DFT results

formula & system & theory & remark & result \\
\hline
fluorinated bixbyite In2O3(111), with 3.4 F per nm² & reaction In(OH)3* → In vacancy + In(OH)3(g) at a top In atom (originally bonded to 3 O and 3 F), 1.78 nm² cell & r²SCAN+rVV10 & not checked against measurements & desorption energy of the etching product 6.93 eV \\
bare Ta(110) & surface Ta atom (bonded to H and 10 Ta, and to C and N of the adsorbate; 0.1 Å above the adsorbate-free surface's top heavy atom) beside reacted SiMe2(NMe2)2 (split into C4H12NSi (on Ta), C2H5N (on Ta) and H (on Ta)), coverage 0.81 per nm² & PBEsol ΔSCF on r²SCAN+rVV10 geometries & its lab check passed, but had no case like this; other products may be lower & E$_B$(Ta 4f7/2) (E$_F$ = 0, calibrated to one experimental line) 22.15 eV; E$_B$(Ta 4f7/2) − E$_B$(substrate Ta 4f7/2) 0.58 eV \\
amorphous oxide of In and Ga in the atomic ratio 2:1 & In atom (bonded to 6 O; 2.98 Å from the defect) at interstitial H (charge +1; as a hydroxyl; nearest metals In at 2.5 Å, In at 2.6 Å, Ga at 2.6 Å, In at 3.0 Å and In at 3.3 Å) & DFT-r2SCAN & not checked against measurements; a learned potential made the glass; without the cell's charged background, about 0.2 eV higher per unit of positive charge; with the core hole its sign may differ & initial-state ΔBE(In 1s) vs. the In mean in the defect-free film 0.21 eV; In 1s BE shift (initial state only, same atom, defective minus pristine) 0.07 eV \\
Rh(cycloocta-1,5-diene)(C5H5)_ads → Rh(cyclo[CCHCHCHCH])(cycloocta-1,5-diene)_ads + H_ads on the (100) facet of rhodium & cod: 1,5-cyclooctadiene & harmonic transition-state theory on r²SCAN+rVV10//rev-vdW-DF2 & the same calculation in rev-vdW-DF2 missed its lab check on barriers; an adsorbate's ring lies on the surface, and has nearly left its metal & log10 of the reverse reaction rate per site in s⁻¹ at unit coverages and 300 °C -15.9 \\